film of CaZn2P2(0001) [P-3m1] on Si(110) [Fd-3m], lattice match 4 by r2SCAN+rVV10 with HSE06 band edges -> VBO (CaZn2P2 − Si) 0.0472 eV, CBO (CaZn2P2 − Si) 0.428 eV
P-43n Ag3PO4(100) on P4/nmm NdSF(001) by r2SCAN+rVV10 with HSE06 band edges (remark: 4f levels left out) -> VBO (Ag3PO4 − NdSF) 0.336 eV, CBO (Ag3PO4 − NdSF) 0.0507 eV
film of AlGaN2(010) [Pmc2_1] [wurtzite (10-10)] on PtS(112) [P4_2/mmc], lattice match 2 by r2SCAN+rVV10 with HSE06 band edges -> VBO (AlGaN2 − PtS) -1.44 eV, CBO (AlGaN2 − PtS) 1.38 eV
film of SrTe(100) [Fm-3m] on CdTe(100) [F-43m] by r2SCAN+rVV10 with HSE06 band edges -> VBO (SrTe − CdTe) -0.420 eV, CBO (SrTe − CdTe) 0.486 eV
film of SrGeO3(11-1) [C2/c] on BaTe2(101) [I4/mcm] by r2SCAN+rVV10 with HSE06 band edges -> VBO (SrGeO3 − BaTe2) -3.65 eV, CBO (SrGeO3 − BaTe2) 0.540 eV
P-3m1 CaZn2P2(0001) on P21/m TiS3(001) by r2SCAN+rVV10 with HSE06 band edges -> VBO (CaZn2P2 − TiS3) 0.677 eV, CBO (CaZn2P2 − TiS3) 1.09 eV
film of LaBO3(011) [Pnma] on SnO2(101) [P4_2/mnm] by r2SCAN+rVV10 with HSE06 band edges -> VBO (LaBO3 − SnO2) 0.301 eV, CBO (LaBO3 − SnO2) 4.18 eV
film of MgF2(101) [P4_2/mnm] on PtF4(100) [Fdd2], lattice match 2 by r2SCAN+rVV10 with HSE06 band edges -> VBO (MgF2 − PtF4) -1.95 eV, CBO (MgF2 − PtF4) 4.38 eV